Formula & Space group & Case & Theory & Remark & Net spin on all the H atoms [electrons] & Net spin on all the Hf atoms [electrons] & Net spin on all the O atoms [electrons] & Net spin on all the Ti atoms [electrons] \\
\hline
o-HfO$_{2}$ & Pca2$_{1}$, no. 29 & H in an interstitial position neighboring Ti incorporated on the Hf sublattice, charge -2, spin 1/2, about C1 symmetry & hybrid DFT (HSE06) & the electron may be partly the host's own & 0.01 & 0.01 & 0.06 & 0.92 \\